Computed values

[optB88-vdW//r²SCAN+rVV10] bare TiN(100), tricarbonyl(cycloheptatriene)molybdenum adsorbed on a full inhibitor layer of pyridine (bound by pyridine → C5H4N* + ½ H2; 4.5 per nm²), 1.78 nm² cell (remark: not checked against measurements; its electronic state is in doubt): molecular adsorption energy (negative if bound) = -0.73 eV
[r²SCAN+rVV10] bare Ru(0001) slab, bis(hexafluoroacetylacetonato)copper adsorbed, 1.57 nm² supercell (remark: crowded by its periodic images; the adsorbed molecule has a nearly broken bond): molecular adsorption energy (negative if bound) = -5.53 eV
[optB88-vdW//r²SCAN+rVV10] bare Pnma-NiSi(010) (b < a, c), bis(ethylcyclopentadienyl)ruthenium adsorbed on a full inhibitor layer of aniline (bound by aniline → C6H6N* + H*; 2.7 per nm²), 1.13 nm² supercell (remark: not checked against measurements; the slab has a lower form): molecular adsorption energy (negative if bound) = -1.23 eV
[optB88-vdW//r²SCAN+rVV10] bare W(110) slab, pentakis(dimethylamido)tantalum adsorbed on a full inhibitor layer of butanethiol (bound by BuSH → C4H9S* + ½ H2; 6.1 per nm²), 1.48 nm² supercell (remark: not checked against measurements): molecular adsorption energy (negative if bound) = -0.75 eV
[r²SCAN+rVV10] a-HfO2 with an OH site density of 6.7 sites/nm², H2O adsorbed on a full inhibitor layer of benzotriazole (bound by benzotriazole + OH* → C6H4N3* + H2O; 4.2 per nm²), 1.19 nm² supercell (remark: this method missed its lab check on layers' densities and losses; one patch of a glass that a learned potential made): molecular adsorption energy (negative if bound) = -1.08 eV
[RPBE//r²SCAN+rVV10] bare Cu(111), bis(acetylacetonato)dioxomolybdenum adsorbed, 1.48 nm² cell (remark: not checked against measurements): molecular adsorption energy (negative if bound) = 0.83 eV
[RPBE//r²SCAN+rVV10] bare Mo(110) slab, H2 adsorbed on a full inhibitor layer of HCOOH (bound by HCOOH → CHO2* + ½ H2; 7.2 per nm²), 1.54 nm² supercell (remark: r2SCAN+rVV10 missed its lab check on layers' densities and losses): molecular adsorption energy (negative if bound) = 0.01 eV
[rev-vdW-DF2//r²SCAN+rVV10] a-SiO2 with an OH site density of 4.1 sites/nm², (1-ethyl-1,4-cyclohexadiene)(ethylbenzene)ruthenium adsorbed on a full inhibitor layer of trimethoxy(propyl)silane (bound by Si(nPr)(OMe)3 + H* → SiC5H13O2* + CH4O; 2.8 per nm²), 1.45 nm² supercell (remark: not checked against measurements; one patch of a glass that a learned potential made; the slab has a lower form): molecular adsorption energy (negative if bound) = -0.64 eV
[rev-vdW-DF2//r²SCAN+rVV10] amorphous Si3N4 with 4.3 NH2 and 4.3 NH per nm², carrying the product of N-H* + Ru(acac)3 → N-Ru(acac)2* + Hacac, H2 adsorbed, 2.33 nm² supercell (remark: not checked against measurements; one patch of a glass that a learned potential made; the slab has a lower form): molecular adsorption energy (negative if bound) = -0.09 eV